Calculated properties

Compound & Theory & Remark & Jump rate per path over the step edge to the lower terrace at 25 °C [s⁻¹] & Jump rate per path over the step edge to the lower terrace at 100 °C [s⁻¹] & Jump rate per path over the step edge to the lower terrace at 250 °C [s⁻¹] & Jump rate per path over the step edge to the lower terrace at 400 °C [s⁻¹] \\
\hline
a single Cr adatom at a close-packed step of Rh(100) & transition-state theory on r2SCAN+rVV10 with PBEsol's prefactor & this method missed its lab check on barriers; the program warned about an electronic state; functionals disagree on its spin; the slab's magnetism may be an artefact & 1.5e-05 & 0.050 & 490 & 81000 \\